First-principles data

low-density amorphous InGaZnO4 (5.53 g/cm³), O atom (neighbours Ga at 1.82 Å (which has 4 O), Ga at 1.86 Å (4 O), Zn at 2.02 Å (4 O); 2.41 Å from the defect) at an O vacancy (charge +2; the missing O was bonded to 3 Ga and 1 Zn; nearest metals Ga at 2.1 Å, Zn at 2.3 Å, Ga at 2.4 Å, Ga at 2.4 Å and Ga at 3.1 Å) by r2SCAN with a full core hole (remark: such values missed their lab check; a learned potential made the glass) => defect-induced shift of the same atom's O K-edge onset 0.11 eV, O K-edge absorption centroid shift relative to the same atom without the defect -0.29 eV